{"compound": "RhAl4", "space_group": "I4/m", "system": "on the lattice of CoAl4", "method": "DFT-PBEsol", "density of states within about 0.2 eV of the Fermi level [states/eV per atom]": 0.322}
{"compound": "CsCl-type CsAu", "space_group": "Pm-3m", "method": "DFT-PBE", "mean electron effective mass [m_e]": 0.27}
{"compound": "Al3B5P8", "space_group": "P3m1", "method": "DFT-r2SCAN", "remark": "doubtful: it includes the strain energy of another functional's geometry", "formation energy [eV/atom]": 0.00}
{"compound": "ordered CoGe₀.₅Si₀.₅", "space_group": "P2₁", "system": "-1% axial strain in the [100] direction", "method": "DFT-PBEsol", "volume [Å³/atom]": 11.2}
{"compound": "Al₃B₅N₈", "space_group": "Pmm2", "system": "at 2 gigapascals", "method": "rev-vdW-DF2", "theoretical band gap [eV]": 3.50}
{"compound": "Cr₂Co₃O₈ (chromium cobalt oxide)", "space_group": "Cmce", "method": "PBE+U", "lattice constant a [Å]": 6.008, "lattice constant b [Å]": 11.59, "lattice constant c [Å]": 8.248}
{"compound": "Rb₂CdHfTe₄ (rubidium cadmium hafnium telluride)", "space_group": "P6̄m2", "method": "DFT-PBE", "density [g/cm³]": 4.695, "mean distance to the nearest neighbour [Å]": 3.000, "lattice constant a [Å]": 5.070, "lattice constant c [Å]": 15.45, "mean distance from the Te site to its first shell of neighbours [Å]": 2.880}
{"compound": "AlBN₂", "space_group": "P6̄m2", "method": "PBE+D2", "theoretical band gap [eV]": 2.32}